B2GP-PLYP-D3(BJ)//ωB97X-D3(BJ) predicts that gaseous NbF4(OiPr) (name: tetrafluoro(isopropoxo)niobium) (remark: not checked against measurements) has an adiabatic EA of 1.41 eV and a vertical electron detachment energy of the anion of 2.03 eV.

PBE0-D3(BJ)//ωB97X-D3(BJ) gives gaseous Zr(SH) (name: (sulfanyl)zirconium) (remark: not checked against measurements; a ground state's spin is unsure; the neutral has a lower form; this method's vertical and adiabatic electronic energies are in an impossible order, so at least one is poor) an adiabatic electron affinity (rearranged anion) of 2.51 eV.